Relaxed structures from a DFT study of these cases:
- interstitial O in Ni5Al3 (Cmmm)
- off-center O on Al's site in Ni5Al3 (Cmmm)
- interstitial O next to a vacancy of Ni in Ni5Al3 (Cmmm)
- off-center O on Ni's site in Ni5Al3 (Cmmm)
- O at a vacancy of Ni near Ni on Al's site in Ni5Al3 (Cmmm)

They can include metastable forms and reference structures, such as a clean host or a free molecule. Learned potentials proposed many of the starting structures, and made any amorphous part.

A periodic cell (Al72Ni120O), relaxed in r2SCAN:
193
Lattice="0 -7.413 -11.1975 0 -7.413 11.1975 -13.1223 -7.413 0" pbc="T T T"
O -10.452 -13.805 -10.215
Ni -7.968 -11.063 -9.343
Ni -5.097 -11.104 -9.328
Al -3.274 -9.48 -9.331
Ni -1.805 -7.41 -9.329
Ni -11.471 -14.995 -9.164
Al -9.758 -12.548 -9.232
Al -9.802 -14.843 -7.466
Ni -8.194 -12.977 -7.459
Al -6.556 -11.107 -7.454
Ni -3.293 -11.126 -7.464
Ni -4.912 -9.259 -7.462
Ni -1.659 -9.282 -7.45
Al -3.268 -7.413 -7.464
Ni -11.491 -12.986 -7.442
Ni -9.851 -11.085 -7.417
Ni -0.048 -7.424 -7.435
Ni -11.313 -14.831 -5.61
Ni -8.361 -14.828 -5.59
Al -6.555 -13.184 -5.592
Al -9.841 -12.763 -5.6
Al -3.291 -12.763 -5.601
Ni -11.658 -11.112 -5.584
Ni -8.027 -11.117 -5.592
Ni -5.095 -11.117 -5.596
Ni -1.485 -11.125 -5.597
Al -9.84 -9.466 -5.586
Al -3.29 -9.479 -5.593
Al -0.013 -9.059 -5.591
Al -6.558 -9.049 -5.596
Ni -4.743 -7.411 -5.602
Ni -1.824 -7.414 -5.588
Al -0.006 -5.773 -5.593
Ni -11.486 -16.672 -3.744
Ni -8.198 -16.671 -3.74
Al -9.847 -14.824 -3.74
Ni -6.554 -14.824 -3.733
Ni -11.484 -12.975 -3.737
Ni -8.201 -12.975 -3.732
Ni -4.913 -12.973 -3.73
Ni -1.653 -12.97 -3.74
Ni -9.841 -11.124 -3.738
Al -6.559 -11.123 -3.73
Ni -3.291 -11.117 -3.737
Al -0.015 -11.114 -3.739
Ni -11.488 -9.269 -3.737
Ni -8.195 -9.266 -3.729
Ni -4.925 -9.267 -3.733
Ni -1.653 -9.261 -3.734
Ni -6.551 -7.41 -3.737
Al -3.289 -7.409 -3.731
Ni -0.005 -7.41 -3.736
Ni -4.915 -5.554 -3.737
Ni -1.646 -5.559 -3.73
Al -0.007 -3.707 -3.729
Ni -11.66 -18.49 -1.901
Al -9.839 -16.876 -1.88
Al -6.552 -16.453 -1.875
Ni -11.31 -14.822 -1.87
Ni -8.373 -14.821 -1.873
Ni -4.738 -14.823 -1.866
Al -6.555 -13.191 -1.87
Al -0.034 -13.182 -1.897
Al -9.841 -12.76 -1.869
Al -3.273 -12.764 -1.864
Ni -11.664 -11.136 -1.868
Ni -8.022 -11.127 -1.863
Ni -5.084 -11.128 -1.87
Ni -1.502 -11.099 -1.886
Al -9.852 -9.51 -1.886
Al -3.295 -9.47 -1.87
Al -13.11 -9.05 -1.859
Al -6.556 -9.06 -1.868
Al -0.009 -9.036 -1.877
Ni -8.351 -7.399 -1.895
Ni -4.751 -7.412 -1.871
Ni -1.825 -7.407 -1.865
Al -6.544 -5.762 -1.883
Al -0.006 -5.779 -1.869
Al -3.286 -5.343 -1.864
Ni -1.47 -3.709 -1.865
Ni -11.607 -20.223 -0.149
Al -9.751 -7.577 -0.071
Ni -9.82 -18.493 -0.028
Al -6.533 -18.499 -0.02
Ni -11.488 -16.668 -0.008
Ni -8.185 -16.653 -0.008
Ni -4.905 -16.665 -0.003
Al -9.842 -14.827 -0.003
Ni -6.547 -14.818 -0.004
Al -3.262 -14.823 -0.001
Ni -0.024 -14.829 0.005
Ni -11.483 -12.978 -0.001
Ni -8.197 -12.982 -0.001
Ni -4.905 -12.978 0.001
Ni -1.626 -12.968 -0.002
Ni -9.84 -11.133 0.001
Al -6.539 -11.148 -0.002
Ni -3.273 -11.119 -0.001
Al -0.055 -11.066 -0.022
Ni -11.494 -9.301 0.012
Ni -8.166 -9.315 0.009
Ni -4.918 -9.276 -0.005
Ni -1.663 -9.242 -0.004
Ni -6.55 -7.425 -0.007
Al -3.303 -7.404 0.002
Ni -0.006 -7.409 -0.003
Ni -4.938 -5.555 -0.004
Ni -1.651 -5.565 0.002
Ni -8.096 -5.511 -0.035
Ni -3.288 -3.709 0
Al -0.01 -3.728 0
Ni -1.645 -1.865 -0.008
Ni -11.692 -18.487 1.854
Al -9.841 -16.898 1.868
Al -6.544 -16.44 1.867
Ni -11.306 -14.827 1.867
Ni -8.376 -14.826 1.866
Ni -4.732 -14.821 1.866
Al -6.555 -13.2 1.869
Al -0.027 -13.153 1.885
Al -9.841 -12.763 1.868
Al -3.263 -12.76 1.865
Ni -11.663 -11.137 1.873
Ni -8.014 -11.144 1.868
Ni -5.079 -11.141 1.869
Ni -1.474 -11.097 1.878
Al -9.828 -9.517 1.887
Al -3.292 -9.474 1.868
Al -6.512 -9.104 1.871
Al -0.01 -9.032 1.868
Ni -8.217 -7.494 1.891
Ni -4.769 -7.409 1.869
Ni -1.826 -7.409 1.865
Al -0.002 -5.785 1.868
Al -6.558 -5.746 1.87
Al -3.302 -5.348 1.865
Ni -1.483 -3.733 1.869
Al -0.071 -1.706 1.871
Al -13.112 -18.526 3.74
Ni -11.49 -16.657 3.744
Ni -8.195 -16.665 3.738
Al -9.84 -14.825 3.737
Ni -6.554 -14.822 3.737
Ni -11.483 -12.978 3.737
Ni -8.198 -12.978 3.736
Ni -4.907 -12.978 3.732
Ni -1.647 -12.964 3.743
Ni -9.84 -11.13 3.74
Al -6.549 -11.137 3.738
Ni -3.279 -11.116 3.735
Ni -8.178 -9.288 3.741
Ni -4.919 -9.274 3.742
Ni -1.644 -9.261 3.733
Al -3.293 -7.415 3.732
Ni -0.007 -7.407 3.737
Ni -4.931 -5.558 3.736
Ni -1.654 -5.566 3.731
Al -0.013 -3.728 3.743
Ni -11.507 -9.306 3.766
Ni -6.541 -7.419 3.752
Ni -11.313 -14.821 5.604
Ni -8.368 -14.822 5.602
Al -6.553 -13.187 5.599
Al -9.841 -12.761 5.602
Al -3.278 -12.758 5.601
Ni -11.656 -11.129 5.607
Ni -8.026 -11.123 5.599
Ni -5.083 -11.121 5.601
Ni -1.467 -11.118 5.599
Al -9.839 -9.483 5.596
Al -3.274 -9.478 5.601
Al -6.554 -9.057 5.603
Al -0.006 -9.049 5.601
Ni -4.744 -7.415 5.605
Ni -1.819 -7.411 5.595
Al -0.006 -5.775 5.604
Al -9.842 -14.826 7.464
Ni -11.482 -12.968 7.465
Ni -8.194 -12.968 7.456
Ni -9.839 -11.113 7.457
Al -6.557 -11.113 7.458
Ni -3.275 -11.117 7.464
Ni -4.914 -9.265 7.462
Ni -1.636 -9.266 7.469
Al -3.279 -7.415 7.462
Ni -0.004 -7.413 7.461
Ni -11.309 -14.824 9.315
Al -9.821 -12.743 9.319
Ni -8.021 -11.094 9.315
Ni -5.084 -11.11 9.316
Al -3.278 -9.48 9.328
Ni -1.817 -7.423 9.32

A periodic cell (Al72Ni120O), relaxed in r2SCAN:
193
Lattice="0 -7.413 -11.1975 0 -7.413 11.1975 -13.1223 -7.413 0" pbc="T T T"
Ni -11.337 -14.853 -9.315
Al -9.842 -12.769 -9.28
Ni -8.013 -11.102 -9.324
Ni -5.082 -11.101 -9.314
Al -3.279 -9.479 -9.326
Ni -1.82 -7.426 -9.32
Al -9.842 -14.841 -7.475
Ni -11.488 -12.978 -7.474
Ni -8.195 -12.978 -7.474
Ni -9.842 -11.116 -7.475
Al -6.559 -11.112 -7.459
Ni -3.279 -11.119 -7.461
Ni -4.919 -9.261 -7.461
Ni -1.643 -9.273 -7.461
Al -3.281 -7.414 -7.46
Ni -0.009 -7.424 -7.456
Ni -11.31 -14.822 -5.61
Ni -8.373 -14.822 -5.61
Al -6.56 -13.186 -5.6
Al -9.842 -12.759 -5.61
Al -3.281 -12.76 -5.599
Ni -11.652 -11.125 -5.605
Ni -8.031 -11.125 -5.605
Ni -5.09 -11.121 -5.598
Ni -1.472 -11.121 -5.599
Al -9.842 -9.482 -5.602
Al -3.281 -9.48 -5.599
Al -6.56 -9.055 -5.601
Al -0.001 -9.055 -5.597
Ni -4.749 -7.414 -5.601
Ni -1.812 -7.414 -5.597
Al -0.002 -5.773 -5.6
Ni -11.483 -16.667 -3.742
Ni -8.2 -16.667 -3.742
Al -9.842 -14.82 -3.741
Ni -6.56 -14.821 -3.737
Ni -11.48 -12.971 -3.738
Ni -8.204 -12.971 -3.738
Ni -4.913 -12.974 -3.732
Ni -1.649 -12.971 -3.745
Ni -9.842 -11.121 -3.736
Al -6.558 -11.127 -3.736
Ni -3.283 -11.119 -3.736
Al -0.002 -11.112 -3.739
Ni -11.49 -9.28 -3.744
Ni -8.194 -9.28 -3.744
Ni -4.918 -9.273 -3.737
Ni -1.643 -9.261 -3.737
Ni -6.552 -7.424 -3.741
Al -3.281 -7.414 -3.737
Ni -0.001 -7.408 -3.737
Ni -4.912 -5.558 -3.745
Ni -1.648 -5.561 -3.732
Al -0.003 -3.714 -3.736
Ni -11.67 -18.515 -1.874
Al -9.842 -16.876 -1.876
Al -6.555 -16.448 -1.873
Ni -11.306 -14.818 -1.871
Ni -8.377 -14.818 -1.871
Ni -4.739 -14.817 -1.865
Al -6.561 -13.189 -1.87
Al -0.039 -13.191 -1.911
Al -9.842 -12.755 -1.867
Al -3.264 -12.762 -1.861
Ni -11.658 -11.122 -1.867
Ni -8.025 -11.122 -1.867
Ni -5.084 -11.132 -1.868
Ni -1.479 -11.101 -1.884
Al -9.842 -9.487 -1.872
Al -3.283 -9.479 -1.871
Al -6.548 -9.071 -1.871
Al -0.006 -9.035 -1.873
Ni -8.346 -7.44 -1.882
Ni -4.741 -7.426 -1.877
Ni -1.823 -7.403 -1.865
Al -6.522 -5.778 -1.911
Al -0.001 -5.776 -1.87
Al -3.297 -5.349 -1.861
Ni -1.477 -3.719 -1.868
Al -0.014 -1.658 -1.871
Ni -11.787 -20.354 0
Al -6.509 -18.466 0
Ni -9.842 -18.439 0
Ni -11.491 -16.651 0
Ni -8.192 -16.651 0
Ni -4.896 -16.652 0
Al -9.842 -14.812 0
Ni -6.557 -14.82 0
Al -3.259 -14.81 0
Ni -11.487 -12.969 0
Ni -8.197 -12.969 0
Ni -4.922 -12.972 0
Ni -1.589 -12.976 0
Ni -9.842 -11.122 0
Al -6.554 -11.125 0
Ni -3.257 -11.135 0
Al -0.053 -11.053 0
Ni -11.491 -9.279 0
Ni -8.192 -9.279 0
Ni -4.891 -9.297 0
Ni -1.665 -9.239 0
Al -9.842 -7.481 0
Ni -6.509 -7.477 0
Al -3.303 -7.397 0
Ni -0.005 -7.407 0
O -9.842 -5.588 0
Ni -4.972 -5.563 0
Ni -1.639 -5.559 0
Ni -7.896 -5.528 0
Ni -3.304 -3.722 0
Al -0.007 -3.712 0
Ni -1.67 -1.884 0
Ni -0.052 -0.064 0
Ni -11.67 -18.515 1.874
Al -9.842 -16.876 1.876
Al -6.555 -16.448 1.873
Ni -11.306 -14.818 1.871
Ni -8.377 -14.818 1.871
Ni -4.739 -14.817 1.865
Al -6.561 -13.189 1.87
Al -0.039 -13.191 1.911
Al -9.842 -12.755 1.867
Al -3.264 -12.762 1.861
Ni -11.658 -11.122 1.867
Ni -8.025 -11.122 1.867
Ni -5.084 -11.132 1.868
Ni -1.479 -11.101 1.884
Al -9.842 -9.487 1.872
Al -3.283 -9.479 1.871
Al -6.548 -9.071 1.871
Al -0.006 -9.035 1.873
Ni -8.346 -7.44 1.882
Ni -4.741 -7.426 1.877
Ni -1.823 -7.403 1.865
Al -6.522 -5.778 1.911
Al -0.001 -5.776 1.87
Al -3.297 -5.349 1.861
Ni -1.477 -3.719 1.868
Al -0.014 -1.658 1.871
Ni -11.483 -16.667 3.742
Ni -8.2 -16.667 3.742
Al -9.842 -14.82 3.741
Ni -6.56 -14.821 3.737
Ni -11.48 -12.971 3.738
Ni -8.204 -12.971 3.738
Ni -4.913 -12.974 3.732
Ni -1.649 -12.971 3.745
Ni -9.842 -11.121 3.736
Al -6.558 -11.127 3.736
Ni -3.283 -11.119 3.736
Al -0.002 -11.112 3.739
Ni -11.49 -9.28 3.744
Ni -8.194 -9.28 3.744
Ni -4.918 -9.273 3.737
Ni -1.643 -9.261 3.737
Ni -6.552 -7.424 3.741
Al -3.281 -7.414 3.737
Ni -0.001 -7.408 3.737
Ni -4.912 -5.558 3.745
Ni -1.648 -5.561 3.732
Al -0.003 -3.714 3.736
Ni -11.31 -14.822 5.61
Ni -8.373 -14.822 5.61
Al -6.56 -13.186 5.6
Al -9.842 -12.759 5.61
Al -3.281 -12.76 5.599
Ni -11.652 -11.125 5.605
Ni -8.031 -11.125 5.605
Ni -5.09 -11.121 5.598
Ni -1.472 -11.121 5.599
Al -9.842 -9.482 5.602
Al -3.281 -9.48 5.599
Al -6.56 -9.055 5.601
Al -0.001 -9.055 5.597
Ni -4.749 -7.414 5.601
Ni -1.812 -7.414 5.597
Al -0.002 -5.773 5.6
Al -9.842 -14.841 7.475
Ni -11.488 -12.978 7.474
Ni -8.195 -12.978 7.474
Ni -9.842 -11.116 7.475
Al -6.559 -11.112 7.459
Ni -3.279 -11.119 7.461
Ni -4.919 -9.261 7.461
Ni -1.643 -9.273 7.461
Al -3.281 -7.414 7.46
Ni -0.009 -7.424 7.456
Ni -11.337 -14.853 9.315
Al -9.842 -12.769 9.28
Ni -8.013 -11.102 9.324
Ni -5.082 -11.101 9.314
Al -3.279 -9.479 9.326
Ni -1.82 -7.426 9.32

A periodic cell (Al72Ni120O), relaxed in r2SCAN:
193
Lattice="0 -7.413 -11.1975 0 -7.413 11.1975 -13.1223 -7.413 0" pbc="T T T"
Ni -11.277 -15.01 -9.331
O -11.482 -12.973 -9.331
Al -9.685 -12.73 -9.331
Ni -8.001 -11.081 -9.331
Ni -5.111 -11.122 -9.331
Al -3.292 -9.494 -9.331
Ni -1.84 -7.451 -9.331
Ni -9.834 -11.1 -7.452
Al -6.565 -11.118 -7.456
Ni -3.293 -11.125 -7.463
Ni -4.921 -9.266 -7.462
Ni -1.651 -9.281 -7.461
Al -3.277 -7.414 -7.456
Ni -0.008 -7.432 -7.452
Al -9.823 -14.86 -7.435
Ni -8.209 -12.975 -7.444
Ni -11.482 -12.973 -7.297
Ni -11.315 -14.848 -5.572
Ni -8.357 -14.834 -5.583
Al -6.56 -13.184 -5.596
Al -9.829 -12.757 -5.575
Al -3.289 -12.761 -5.6
Ni -11.649 -11.098 -5.572
Ni -8.022 -11.112 -5.585
Ni -5.094 -11.12 -5.598
Ni -1.48 -11.122 -5.598
Al -9.836 -9.47 -5.593
Al -3.286 -9.48 -5.596
Al -6.556 -9.052 -5.596
Al -0.006 -9.062 -5.593
Ni -4.748 -7.413 -5.598
Ni -1.819 -7.421 -5.585
Al -0.013 -5.775 -5.575
Ni -11.482 -16.679 -3.732
Ni -8.194 -16.679 -3.732
Al -9.835 -14.828 -3.727
Ni -6.554 -14.826 -3.731
Ni -11.482 -12.973 -3.721
Ni -8.193 -12.974 -3.728
Ni -4.921 -12.973 -3.732
Ni -1.649 -12.971 -3.737
Ni -9.836 -11.118 -3.729
Al -6.554 -11.12 -3.728
Ni -3.288 -11.119 -3.734
Al -0.007 -11.118 -3.738
Ni -11.482 -9.266 -3.732
Ni -8.194 -9.266 -3.733
Ni -4.921 -9.266 -3.731
Ni -1.648 -9.267 -3.733
Ni -6.554 -7.413 -3.734
Al -3.288 -7.413 -3.728
Ni -0.006 -7.414 -3.729
Ni -4.921 -5.56 -3.732
Ni -1.649 -5.558 -3.728
Al -0.007 -3.705 -3.727
Ni -11.649 -18.511 -1.893
Al -9.836 -16.883 -1.872
Al -6.556 -16.465 -1.869
Ni -11.311 -14.817 -1.87
Ni -8.362 -14.823 -1.867
Ni -4.748 -14.826 -1.867
Al -6.553 -13.185 -1.865
Al -0.013 -13.189 -1.89
Al -9.835 -12.76 -1.867
Al -3.282 -12.762 -1.869
Ni -11.653 -11.128 -1.87
Ni -8.022 -11.124 -1.866
Ni -5.087 -11.121 -1.864
Ni -1.485 -11.112 -1.882
Al -9.839 -9.489 -1.873
Al -3.288 -9.474 -1.867
Al -6.554 -9.058 -1.867
Al -0.003 -9.044 -1.873
Ni -8.357 -7.421 -1.882
Ni -4.755 -7.412 -1.864
Ni -1.82 -7.409 -1.866
Al -6.56 -5.771 -1.869
Al -0.006 -5.773 -1.867
Al -3.289 -5.348 -1.865
Ni -1.48 -3.709 -1.867
Al -0.006 -1.649 -1.872
Ni -11.482 -20.386 -0.168
Ni -9.834 -18.513 -0.013
Ni -8.191 -16.664 -0.004
Ni -4.921 -16.679 -0.003
Ni -11.474 -16.647 -0.023
Al -9.835 -14.817 -0.004
Ni -6.548 -14.821 -0.002
Al -3.277 -14.827 -0.009
Ni -11.482 -12.973 -0.003
Ni -8.191 -12.975 0
Ni -4.91 -12.971 0.002
Ni -1.633 -12.97 -0.021
Ni -9.836 -11.13 -0.004
Al -6.551 -11.125 0.001
Ni -3.275 -11.116 -0.001
Al -0.019 -11.085 -0.03
Ni -11.49 -9.299 -0.023
Ni -8.188 -9.282 -0.007
Ni -4.921 -9.266 0.004
Ni -1.654 -9.25 -0.007
Al -9.823 -7.447 -0.03
Ni -6.566 -7.416 -0.001
Al -3.291 -7.408 0.001
Ni -0.006 -7.403 -0.004
Ni -8.209 -5.562 -0.021
Ni -4.932 -5.562 0.002
Ni -1.65 -5.558 0
Ni -3.293 -3.712 -0.002
Al -0.007 -3.716 -0.004
Ni -1.651 -1.868 -0.004
Ni -0.008 -0.019 -0.013
Ni -11.687 -18.349 1.866
Al -9.825 -16.873 1.866
Al -6.549 -16.451 1.866
Ni -11.302 -14.811 1.866
Ni -8.369 -14.82 1.866
Ni -4.731 -14.824 1.866
Al -6.549 -13.191 1.866
Al -0.156 -13.216 1.866
Al -9.837 -12.755 1.866
Al -3.267 -12.752 1.866
Ni -11.662 -11.135 1.866
Ni -8.015 -11.13 1.866
Ni -5.088 -11.12 1.866
Ni -1.442 -11.112 1.866
Al -9.829 -9.517 1.866
Al -3.276 -9.482 1.866
Al -6.566 -9.051 1.866
Al -0.013 -9.016 1.866
Ni -8.4 -7.421 1.866
Ni -4.754 -7.412 1.866
Ni -1.827 -7.403 1.866
Al -6.575 -5.78 1.866
Al -0.005 -5.778 1.866
Al -3.292 -5.342 1.866
Ni -1.473 -3.713 1.866
Al -0.017 -1.66 1.866
Ni -8.191 -16.664 3.737
Al -9.835 -14.817 3.737
Ni -6.548 -14.821 3.734
Ni -11.482 -12.973 3.736
Ni -8.191 -12.975 3.733
Ni -4.91 -12.971 3.731
Ni -9.836 -11.13 3.736
Al -6.551 -11.125 3.732
Ni -3.275 -11.116 3.733
Ni -8.188 -9.282 3.739
Ni -4.921 -9.266 3.728
Ni -1.654 -9.25 3.739
Ni -6.566 -7.416 3.733
Al -3.291 -7.408 3.732
Ni -0.006 -7.403 3.736
Ni -4.932 -5.562 3.731
Ni -1.65 -5.558 3.733
Al -0.007 -3.716 3.737
Ni -11.474 -16.647 3.755
Ni -1.633 -12.97 3.753
Al -0.019 -11.085 3.763
Ni -11.49 -9.299 3.755
Ni -11.311 -14.817 5.602
Ni -8.362 -14.823 5.599
Al -6.553 -13.185 5.598
Al -9.835 -12.76 5.6
Al -3.282 -12.762 5.602
Ni -11.653 -11.128 5.602
Ni -8.022 -11.124 5.598
Ni -5.087 -11.121 5.596
Ni -1.485 -11.112 5.615
Al -9.839 -9.489 5.606
Al -3.288 -9.474 5.599
Al -6.554 -9.058 5.599
Al -0.003 -9.044 5.606
Ni -4.755 -7.412 5.596
Ni -1.82 -7.409 5.598
Al -0.006 -5.773 5.6
Al -9.835 -14.828 7.46
Ni -11.482 -12.973 7.454
Ni -8.193 -12.974 7.46
Ni -9.836 -11.118 7.461
Al -6.554 -11.12 7.461
Ni -3.288 -11.119 7.467
Ni -4.921 -9.266 7.464
Ni -1.648 -9.267 7.465
Al -3.288 -7.413 7.461
Ni -0.006 -7.414 7.461
Ni -11.315 -14.848 9.305
Al -9.829 -12.757 9.308
Ni -8.022 -11.112 9.317
Ni -5.094 -11.12 9.33
Al -3.286 -9.48 9.329
Ni -1.819 -7.421 9.317
Al -6.565 -11.118 11.189

A periodic cell (Al71Ni120O), relaxed in r2SCAN:
192
Lattice="0 -7.413 -11.1975 0 -7.413 11.1975 -13.1223 -7.413 0" pbc="T T T"
Ni -0.026 -7.425 -11.19
Ni -11.31 -14.83 -9.386
Al -9.842 -12.781 -9.322
Ni -8.043 -11.115 -9.317
Ni -5.089 -11.125 -9.333
Al -3.286 -9.478 -9.331
Ni -1.823 -7.414 -9.322
Ni -13.12 -14.826 -7.471
Al -9.842 -14.827 -7.51
Ni -11.482 -12.974 -7.468
Ni -8.201 -12.974 -7.468
Ni -9.842 -11.12 -7.46
Al -6.559 -11.123 -7.466
Ni -3.279 -11.119 -7.465
Ni -4.924 -9.268 -7.46
Ni -1.644 -9.263 -7.468
Al -3.292 -7.413 -7.458
Al -13.12 -16.462 -5.608
Ni -11.304 -14.823 -5.619
Ni -8.379 -14.823 -5.619
Al -6.561 -13.189 -5.603
Al -9.842 -12.763 -5.605
Al -3.277 -12.759 -5.596
Ni -11.656 -11.123 -5.599
Ni -8.028 -11.123 -5.599
Ni -5.093 -11.121 -5.597
Ni -1.466 -11.119 -5.599
Al -9.842 -9.484 -5.597
Al -3.282 -9.481 -5.596
Al -6.567 -9.052 -5.592
Ni -4.76 -7.414 -5.589
Ni -1.813 -7.413 -5.6
Al 0 -5.776 -5.603
Al -13.118 -18.534 -3.738
Ni -11.487 -16.666 -3.743
Ni -8.196 -16.666 -3.743
Al -9.842 -14.826 -3.741
Ni -6.56 -14.824 -3.737
Ni -11.483 -12.978 -3.739
Ni -8.2 -12.978 -3.739
Ni -4.921 -12.972 -3.733
Ni -1.632 -12.978 -3.727
Ni -9.842 -11.13 -3.734
Al -6.559 -11.12 -3.733
Ni -3.278 -11.121 -3.731
Ni -11.474 -9.277 -3.727
Ni -8.21 -9.277 -3.727
Ni -4.924 -9.264 -3.727
Ni -1.637 -9.268 -3.735
Ni -6.589 -7.413 -3.713
Al -3.278 -7.414 -3.732
Ni -0.001 -7.411 -3.737
Ni -4.929 -5.565 -3.727
Ni -1.64 -5.559 -3.733
Al -0.002 -3.707 -3.733
Al -13.097 -20.612 -1.86
Ni -11.668 -18.514 -1.873
Al -9.842 -16.896 -1.868
Al -6.56 -16.464 -1.867
Ni -11.308 -14.827 -1.868
Ni -8.375 -14.827 -1.868
Ni -4.75 -14.827 -1.867
Al -6.561 -13.188 -1.866
Al -9.842 -12.762 -1.866
Al -3.283 -12.757 -1.866
Ni -11.657 -11.135 -1.873
Ni -8.026 -11.135 -1.873
Ni -5.097 -11.116 -1.862
Ni -1.457 -11.127 -1.864
Al -3.274 -9.484 -1.867
Al -0.001 -9.051 -1.867
Al -13.114 -9.048 -1.857
Al -6.57 -9.048 -1.857
Ni -4.748 -7.411 -1.867
Ni -1.811 -7.414 -1.867
Al -6.587 -5.786 -1.86
Al 0 -5.775 -1.866
Al -3.279 -5.344 -1.866
Ni -1.464 -3.703 -1.862
Al -9.842 -9.516 -1.842
Ni -8.409 -7.475 -1.808
O -9.842 -6.592 -0.751
Ni -11.488 -20.387 0.045
Al -13.105 -18.554 0.008
Ni -9.842 -18.507 0.021
Ni -11.491 -16.672 0.004
Ni -8.192 -16.672 0.004
Ni -4.929 -16.687 0.001
Al -9.842 -14.829 0
Ni -6.557 -14.823 0.001
Al -3.286 -14.829 0.001
Ni -11.482 -12.975 0.001
Ni -8.201 -12.975 0.001
Ni -4.924 -12.967 0
Ni -1.645 -12.979 -0.003
Al -13.108 -11.11 0.003
Ni -9.842 -11.116 0.006
Al -6.575 -11.11 0.003
Ni -3.275 -11.121 0
Ni -11.488 -9.273 0.001
Ni -8.195 -9.273 0.001
Ni -4.911 -9.271 -0.001
Ni -1.632 -9.274 0.001
Ni -6.536 -7.425 0.008
Al -3.275 -7.416 0.001
Ni -0.005 -7.41 0.001
Ni -8.195 -5.561 0.045
Ni -4.916 -5.566 -0.003
Ni -1.637 -5.554 0
Al -6.579 -3.728 0.008
Ni -3.286 -3.708 0
Ni -1.651 -1.858 -0.001
Al -9.842 -9.428 1.813
Ni -8.374 -7.417 1.812
Al -13.118 -20.607 1.86
Ni -11.641 -18.528 1.88
Al -9.842 -16.881 1.873
Al -6.561 -16.471 1.868
Ni -11.315 -14.825 1.867
Ni -8.369 -14.825 1.867
Ni -4.754 -14.826 1.868
Al -6.562 -13.181 1.867
Al -9.842 -12.765 1.865
Al -3.284 -12.762 1.865
Ni -11.64 -11.119 1.872
Ni -8.044 -11.119 1.872
Ni -5.089 -11.116 1.862
Ni -1.472 -11.125 1.865
Al -3.275 -9.478 1.867
Al 0 -9.058 1.868
Al -13.118 -9.048 1.861
Al -6.565 -9.048 1.861
Ni -4.738 -7.414 1.875
Ni -1.807 -7.413 1.868
Al -6.565 -5.781 1.86
Al 0.001 -5.768 1.867
Al -3.278 -5.349 1.865
Ni -1.472 -3.703 1.862
Ni -11.483 -16.679 3.736
Ni -8.2 -16.679 3.736
Ni -13.121 -14.826 3.733
Al -9.842 -14.827 3.732
Ni -6.563 -14.826 3.733
Ni -11.481 -12.972 3.732
Ni -8.202 -12.972 3.732
Ni -4.924 -12.97 3.735
Ni -1.642 -12.976 3.73
Ni -9.842 -11.111 3.717
Al -6.56 -11.115 3.727
Ni -3.282 -11.119 3.733
Al -0.002 -11.123 3.732
Ni -11.476 -9.264 3.717
Ni -8.207 -9.264 3.717
Ni -4.917 -9.263 3.73
Ni -1.637 -9.268 3.737
Ni -6.563 -7.413 3.727
Al -3.269 -7.413 3.739
Ni -4.919 -5.563 3.73
Ni -1.637 -5.557 3.735
Al -0.001 -3.702 3.727
Al -13.117 -16.465 5.605
Ni -11.305 -14.826 5.599
Ni -8.378 -14.826 5.599
Al -13.116 -13.187 5.602
Al -6.568 -13.187 5.602
Al -9.842 -12.751 5.589
Al -3.284 -12.759 5.601
Ni -11.656 -11.111 5.587
Ni -8.028 -11.111 5.587
Ni -5.095 -11.119 5.598
Ni -1.469 -11.121 5.6
Al -9.842 -9.469 5.582
Al -3.28 -9.481 5.602
Al -6.564 -9.049 5.589
Ni -4.748 -7.413 5.597
Ni -1.801 -7.414 5.609
Ni -9.842 -11.09 7.433
Ni -13.095 -14.826 7.484
Al -9.842 -14.833 7.464
Ni -11.465 -12.968 7.462
Ni -8.219 -12.968 7.462
Al -6.565 -11.121 7.459
Ni -3.284 -11.121 7.467
Ni -4.924 -9.268 7.462
Ni -1.637 -9.264 7.47
Al -3.283 -7.414 7.465
Al -9.842 -12.644 9.274
Ni -8.015 -11.101 9.324
Ni -5.104 -11.127 9.333
Al -3.287 -9.484 9.331
Ni -1.813 -7.411 9.331
Ni -11.275 -14.888 9.39
